First-principles data

Formula, Space group, Case, Method, Remark, Result
NbFe4B2, -, "(100) slab, about 8 Å thick (on the ordered crystal's own axes), with Os for the outermost Fe", SCAN+rVV10, -, density of states N(E) averaged over approximately EF ± 0.2 eV 0.923 states/eV per atom
TaMo6, "I4/mmm, no. 139", "(100) face, 7.9 Å film", DFT (r2SCAN), -, density of states N(E) averaged over approximately EF ± 0.2 eV 0.974 states/eV per atom
LaAu6, "C2/c, no. 15", "(010) face, 7.8 Å film", r2SCAN+SOC, -, density of states N(E) averaged over approximately EF ± 0.2 eV 0.343 states/eV per atom
LaAuZn2In, I-4m2, -, DFT (r2SCAN), -, density of states N(E) averaged over approximately EF ± 0.2 eV 0.640 states/eV per atom
YIrSi3, I4mm, -, DFT (r2SCAN), -, density of states N(E) averaged over approximately EF ± 0.2 eV 0.259 states/eV per atom
Ta4W3Mo4, "C2/m, no. 12", "(110) face, 13.3 Å film", DFT (r2SCAN), -, density of states N(E) averaged over approximately EF ± 0.2 eV 0.662 states/eV per atom
Ti2RuRh, Fm-3m, "(110) surface, 4.3 Å film", DFT (PBEsol), -, density of states N(E) averaged over approximately EF ± 0.2 eV 0.899 states/eV per atom
L21 ZrCo2Al, -, "(110) face, 6.4 Å film", HSE12s, doubtful, density of states N(E) averaged over approximately EF ± 0.2 eV 0.419 states/eV per atom
TiVSn, "I4/mmm, no. 139", -, HSE12s, -, density of states N(E) averaged over approximately EF ± 0.2 eV 0.541 states/eV per atom
Fe2Ni3Cu, "P4/mmm, no. 123", -, DFT (r2SCAN), -, density of states N(E) averaged over approximately EF ± 0.2 eV 0.646 states/eV per atom; DOS spin polarization near EF -58.21 %; maximum local spin moment 2.968 μ_B
Ti4RhCo, "P4/mmm, no. 123", "(101) face, 11.4 Å film", DFT (r2SCAN), -, density of states N(E) averaged over approximately EF ± 0.2 eV 0.760 states/eV per atom; DOS spin polarization near EF 1.44 %; maximum local spin moment 1.269 μ_B
SrZn2AlSi, "I4mm, no. 107", "(100) face, 4.2 Å film", DFT (r2SCAN), -, density of states N(E) averaged over approximately EF ± 0.2 eV 0.417 states/eV per atom
CrRh3, "Pm-3m, no. 221", "(111) face, 8.6 Å film", DFT (r2SCAN), -, density of states N(E) averaged over approximately EF ± 0.2 eV 1.085 states/eV per atom; DOS spin polarization near EF 36.71 %; maximum local spin moment 3.475 μ_B
CaRuCoAs2, "I-4m2, no. 119", -, hybrid DFT (HSE06), -, density of states N(E) averaged over approximately EF ± 0.2 eV 0.280 states/eV per atom
CoNiCu2, R-3m, "(11-20) surface, 3.7 Å film", DFT (r2SCAN), -, density of states N(E) averaged over approximately EF ± 0.2 eV 0.632 states/eV per atom; DOS spin polarization near EF -53.34 %; maximum local spin moment 2.028 μ_B
Hf3P, I-4, "(100) surface, 10.6 Å film", r2SCAN+SOC, -, density of states N(E) averaged over approximately EF ± 0.2 eV 0.729 states/eV per atom